{"compound": "Ga3CuCa3Ge2", "space_group": "P-62m", "method": "r2SCAN", "Drude plasma energy ħΩ_p [eV]": 3.40, "r.m.s. Fermi speed [×10⁵ m/s]": 6.83, "product of electrical resistivity ρ and carrier mean free path λ [×10⁻¹⁶ Ω m²]": 30.4, "plasma frequency along the direction where it is lowest [eV]": 3.19, "largest intraband plasma frequency [eV]": 3.78, "ρλ along the most favorable axis [×10⁻¹⁶ Ω m²]": 22.8}